Calculated properties

1. MoCl<sub>5</sub> adsorbed on TiN(111) terminated by a NH monolayer that continues the N sublattice, undissociated, 1.08 molecules/nm²: r2SCAN+rVV10 (remark: an idealized termination) minimum H-bond length, surface N-H···Cl (H···acceptor distance) 2.41 Å, largest Mo-Cl bond length change upon adsorption 0.183 Å
2. ZrCp(NMe2)3 adsorbed on hydroxylated α-Al2O3(0001), with 15.3 bridging OH per nm², undissociated, 0.73 molecules/nm²: r2SCAN+rVV10 minimum H-bond length, surface O-H···N (H···acceptor distance) 2.23 Å, largest Zr-C bond length change upon adsorption -0.053 Å, largest Zr-N bond length change upon adsorption 0.046 Å, largest C-N bond length change upon adsorption 0.014 Å